| Formula | Space group | Method | Result |
|---|---|---|---|
| orthorhombic La₃Ni₄Sn₄ | Immm | r²SCAN | Fermi-level density of states g(E_F) in the presence of SOC 0.76 per eV per atom |
| orthorhombic Mo₁₂PtGe₃ | Pmmm | r²SCAN | Fermi-level density of states g(E_F) in the presence of SOC 0.45 per eV per atom |
| monoclinic Sc₂HfZn₈ | C2/m | r²SCAN | Fermi-level density of states g(E_F) in the presence of SOC 0.43 per eV per atom; cohesion energy calculated with SO coupling 2.61 eV/atom |
| orthorhombic Ba₃Ir₂Ga₃ | Cmcm | r²SCAN | Fermi-level density of states g(E_F) in the presence of SOC 0.59 per eV per atom |
| HfZrCu2Ga2 | P-6m2 | r²SCAN | Fermi-level density of states g(E_F) in the presence of SOC 0.23 per eV per atom |
| orthorhombic Ta₄Ir₅Ga | Pmmm | r²SCAN | Fermi-level density of states g(E_F) in the presence of SOC 0.67 per eV per atom |
| Ac4SbBr5 | C2/m | r2SCAN+rVV10 | Fermi-level density of states g(E_F) in the presence of SOC 0.29 per eV per atom |
| tetragonal La₂MgPd₃Sb₄ | P4̄m2 | r²SCAN | Fermi-level density of states g(E_F) in the presence of SOC 0.28 per eV per atom |